Simulation summary

RbHg$_{2}$Br$_{5}$ in P2$_{1}$/m | r²SCAN+rVV10 | volume per atom: 32.5 Å3/atom
Rb2KYF6 in R3 | DFT-r2SCAN | volume per atom: 21.0 Å3/atom
Sr(N$_{3}$)$_{2}$ in C2/c | DFT-r2SCAN | volume per atom: 14.7 Å3/atom
V2O3F in Amm2 | r²SCANh | volume per atom: 10.3 Å3/atom
Pb$_{2}$Ni$_{3}$O$_{8}$ in C2/m | r²SCAN+U | volume per atom: 13.2 Å3/atom
Ti$_{2}$MoRu in Fm$\bar{3}$m | DFT-r2SCAN | volume per atom: 15.0 Å3/atom
Gd$_{2}$CO in R$\bar{3}$m | DFT-r2SCAN | volume per atom: 16.0 Å3/atom
LiBe$_{5}$H$_{11}$ in C222$_{1}$ | DFT-r2SCAN | volume per atom: 8.2 Å3/atom
LuNiSi$_{2}$ in Cmcm | DFT-r2SCAN | volume per atom: 15.4 Å3/atom
KLiAl$_{2}$S$_{4}$ in I$\bar{4}$ | DFT-r2SCAN | volume per atom: 22.6 Å3/atom
KCdI$_{3}$ in Pnma | DFT-r2SCAN | volume per atom: 38.6 Å3/atom
Rb$_{2}$PtH$_{6}$ in Fm$\bar{3}$m | DFT-r2SCAN | volume per atom: 17.1 Å3/atom